Computed values

- AgCuAl (P3m1): LDA N(E) within ~0.2 eV of E_F 0.294 states/eV per atom, average band velocity magnitude at E_F 9.395 10⁵ m/s
- TiNi2Ag (Fm-3m): r²SCAN N(E) within ~0.2 eV of E_F 0.870 states/eV per atom, average band velocity magnitude at E_F 3.660 10⁵ m/s
- InGaNSb (P3m1), +0.5% biaxial strain in the (0001) plane: LDA N(E) within ~0.2 eV of E_F 0.210 states/eV per atom
- MgZnS2 (P4/mmm): PBEsol N(E) within ~0.2 eV of E_F 0.162 states/eV per atom, average band velocity magnitude at E_F 2.645 10⁵ m/s
- C40 NbSi2, uniaxial strain ε = +1.5% along [1-100]: PBEsol N(E) within ~0.2 eV of E_F 0.383 states/eV per atom, strain-induced change in total energy 3.395 meV/atom, uniaxial stress σ (positive in tension) 5.029 GPa
- LaTi2SbO6 (Cm): PBE N(E) within ~0.2 eV of E_F 0.128 states/eV per atom
- LiAg7 (Fm-3m): PBE+rVV10L (remark: doubtful: the k-mesh, or the interpolation on it, may be too coarse) N(E) within ~0.2 eV of E_F 0.296 states/eV per atom
- Nb3Ta3Al2 (R32): LDA N(E) within ~0.2 eV of E_F 1.410 states/eV per atom
- fcc Fe (Fm-3m): LAK (remark: not the ground state) N(E) within ~0.2 eV of E_F 0.747 states/eV per atom, average band velocity magnitude at E_F 4.861 10⁵ m/s, degree of spin polarisation around E_F -66.66 %, largest local spin magnetic moment μ_spin 3.017 Bohr magnetons; vs experiment: ordered moment 0.7 μB (fcc, for Fe, metastable fcc phase)
- CoAgSi2 (Pmn21), on the lattice of CoAgGe2: PBE N(E) within ~0.2 eV of E_F 0.443 states/eV per atom
- WMo (Cmme), at 12 GPa: LDA N(E) within ~0.2 eV of E_F 0.557 states/eV per atom, average band velocity magnitude at E_F 7.590 10⁵ m/s
- anti-NiAs-type NbN: revPBE N(E) within ~0.2 eV of E_F 0.198 states/eV per atom, average band velocity magnitude at E_F 4.701 10⁵ m/s
- Nb2CS MAX phase: LAK (remark: doubtful) N(E) within ~0.2 eV of E_F 0.416 states/eV per atom
- Hf3Nb3C4 (P3m1): SCAN N(E) within ~0.2 eV of E_F 0.590 states/eV per atom
- LaAg2In (Fm-3m), under biaxial strain of +1.5% in the (110) plane: LAK N(E) within ~0.2 eV of E_F 0.342 states/eV per atom, average band velocity magnitude at E_F 6.526 10⁵ m/s
- KGdIr2Se6 (P4/mmm), under biaxial strain of +1.2% in the (001) plane: PBE N(E) within ~0.2 eV of E_F 0.761 states/eV per atom, degree of spin polarisation around E_F -2.07 %, mean in-plane normal stress in the tension-positive convention 1.073 GPa